First-principles data

Formula  Space group  System  Method  Remark  Result
3R-CuInO2  -  palladium on the indium site, 1-in-7 replacement  r²SCAN0  -  net spin moment of the cell 1 μB
CsRhSe2  #164  neutral native rhodium interstitial, 36 atoms/cell  vdW-DF-cx  -  net spin moment of the cell 0.998 μB; largest spin moment on one atom 0.374 μB
MgScAlO4  #74  neutral fluorine at an interstitial site, 28 atoms/cell  vdW-DF-cx  -  net spin moment of the cell 1 μB; largest spin moment on one atom 0.433 μB
BaGaAlS4  P4/nbm  neutral Ga interstitial, 28-atom cell  r²SCAN+D3(BJ)  -  net spin moment of the cell 1 μB; largest spin moment on one atom 0.420 μB
MnBi2S4  #2  iron on the manganese site (site 2 of 2), 1-in-4 replacement  Hartree-Fock  not the ground state  net spin moment of the cell 19 μB; largest spin moment on one atom 4.719 μB
defect antifluorite Li6CoO4  -  arsenic on the oxygen site, 1-in-16 replacement  DFT-PBEsol  -  net spin moment of the cell 13 μB; largest spin moment on one atom 2.377 μB
BaMnO3  R3m  N substituting for O (site 3 of 3), 1 in 18  r²SCAN+rVV10  -  net spin moment of the cell 7 μB; largest spin moment on one atom 2.567 μB
LaSc3O6  #146  neutral copper at an interstitial site, 40 atoms/cell  DFT-PBEsol  -  net spin moment of the cell 1 μB; largest spin moment on one atom 0.199 μB
hexagonal LaH3O3  P63/m  neutral H interstitial, 28-atom cell  r²SCAN+D4  -  net spin moment of the cell 1 μB; largest spin moment on one atom 0.030 μB
MnN  Fm-3m  Se substituting for N, 1 in 16  HISS  not the ground state  net spin moment of the cell 64.05 μB; largest spin moment on one atom 3.786 μB
In5AlP2As4  #156  titanium on the indium site (site 2 of 5), with 5% titanium  r²SCAN+D3(BJ)  -  net spin moment of the cell 1 μB; largest spin moment on one atom 0.807 μB
2H-GaP  -  nickel on the gallium site, 1-in-18 replacement  BLYP  doubtful  net spin moment of the cell 1.016 μB; largest spin moment on one atom 0.502 μB
tetragonal ADA (H6AsNO4)  -  tin on the arsenic site, 1-in-4 replacement  TASK  -  net spin moment of the cell 0.996 μB
CsSrSbBr6  P312  neutral Sb-on-Br antisite, 27-atom cell  DFT-PBEsol  -  net spin moment of the cell 1.999 μB; largest spin moment on one atom 0.657 μB
Zr6CI12  #148  neutral iodine vacancy (2-fold site), 38 atoms/cell  DFT-PBEsol  -  net spin moment of the cell 1 μB; largest spin moment on one atom 0.198 μB
Cs2CaI4  I4/mmm  Se substituting for I (2-fold site), 1 in 20  DD-r²SCANH  -  net spin moment of the cell 1 μB; largest spin moment on one atom 0.522 μB